{"compound": "Co2NbZn", "space_group": "Fm-3m", "system": "+1.2% (001) biaxial strain", "method": "DFT-r2SCAN", "density of states within about 0.2 eV of the Fermi level [states/eV per atom]": 0.489, "mean Fermi velocity [10⁵ m/s]": 2.890, "spin polarisation near the Fermi level [%]": 62.97, "largest spin moment on one atom [μB]": 0.804, "energy relative to the unstrained cell [meV/atom]": 2.573, "mean in-plane stress, positive in tension [GPa]": 2.765}
{"compound": "L1₂-ordered AgPt3", "method": "rVV10", "remark": "doubtful", "density of states within about 0.2 eV of the Fermi level [states/eV per atom]": 1.003}